Computed values

berndtite (stannic sulfide) (P-3m1, trigonal) by PBE+D3 (remark: the highest polar mode's) -> transverse optical phonon frequency at the Γ point 333 cm⁻¹
rock-salt columbium carbide by revPBE -> transverse optical phonon frequency at the Γ point 508 cm⁻¹ [experiment: zone-centre TO phonon = 17 THz (zone-centre optical mode, TO and LO not distinguished)]
potassium iodide (Fm-3m, cubic) by r2SCANh -> transverse optical phonon frequency at the Γ point 100 cm⁻¹ [experiment: zone-centre TO phonon = 2.94 THz (NaCl type, infrared absorption)]
rock-salt silver monobromide by LDA -> transverse optical phonon frequency at the Γ point 96.4 cm⁻¹ [experiment: zone-centre TO phonon = 79 cm⁻¹ (NaCl type)]
orthorhombic diantimony triselenide (Pnma, orthorhombic) by PBEsol (remark: the highest polar mode's) -> transverse optical phonon frequency at the Γ point 215 cm⁻¹
Ca(OH)2 (P-3m1) by BLYP (remark: the highest polar mode's) -> transverse optical phonon frequency at the Γ point 3694 cm⁻¹
rock-salt calcium monosulfide (Fm-3m, cubic) by r2SCAN+rVV10 -> transverse optical phonon frequency at the Γ point 235 cm⁻¹ [experiment: zone-centre TO phonon = 229 cm⁻¹]
cubic diamond (carbon) by r2SCANh -> transverse optical phonon frequency at the Γ point 1351 cm⁻¹, νLO(Γ) 1351 cm⁻¹ [experiment: zone-centre TO phonon = 1330 cm⁻¹ (diamond, table mostly at 300 K), zone-centre LO phonon = 1333 cm⁻¹ (diamond, 300 K)]